Simulation summary

CoGeTe (010) [Pbca] (Ge termination above Co) was studied in r²SCAN, where its outward displacement of the outermost Ge atoms relative to the slab centre equals -0.40 angstrom. kroehnkite Na2Cu(SO4)2·2H2O (010) (H termination above O) was studied in r²SCAN, where its outward displacement of the outermost H atoms relative to the slab centre equals -0.02 angstrom.